Calculations on the reaction Hf-O + HCl → Hf-Cl + H-O of one molecule with one Hf-O bond in HfSiO4 with an amorphous structure (at one 2.24 Å bond picked as typical, with the attacked Hf bonded to 6 O, and the leaving O to 1 Si and 2 Hf at angles of 104° and 127° to the bond, in the product) with r2SCAN+rVV10 (remark: a learned potential made the glass; other bonds change too; the molecule splits at another bond first; the attacked bond doesn't fully break) yield a separation between the Hf under attack and the departing O of 2.73 Å, an interatomic distance from the attacked Hf center to the Cl of the reacting molecule of 2.55 Å, a distance between the Cl of the molecule and the transferred H of 3.33 Å and a distance between the leaving-group oxygen and the transferring hydrogen of 0.98 Å.
Calculations on the reaction Hf-O + HF → Hf-F + H-O of one molecule with one Hf-O bond in HfAl2O5 with an amorphous structure (at one 2.23 Å bond picked as typical, with the attacked Hf bonded to 5 O, and the leaving O to 1 Al and 2 Hf at angles of 100° and 140° to the bond, in the product) with r2SCAN+rVV10 (remark: a learned potential made the glass; other bonds change too; the molecule falls apart with no barrier) yield a separation between the Hf under attack and the departing O of 3.56 Å, an interatomic distance from the attacked Hf center to the F of the reacting molecule of 1.96 Å, a distance between the F of the molecule and the transferred H of 1.43 Å and a distance between the leaving-group oxygen and the transferring hydrogen of 1.00 Å.
Calculations on the reaction Hf-O + CH3OH → Hf-OCH3 + H-O of one molecule with one Hf-O bond in HfO2 with an amorphous structure (at one 2.4 Å bond picked for a low transition state, with the attacked Hf bonded to 6 O, and the leaving O to 4 Hf at angles of 88°, 122° and 132° to the bond, in the product) with r2SCAN+rVV10 (remark: a learned potential made the glass; other bonds change too; the attacked bond doesn't fully break) yield a separation between the Hf under attack and the departing O of 2.67 Å, an interatomic distance from the attacked Hf center to the O of the reacting molecule of 2.12 Å, a distance between the O of the molecule and the transferred H of 2.31 Å and a distance between the leaving-group oxygen and the transferring hydrogen of 1.00 Å.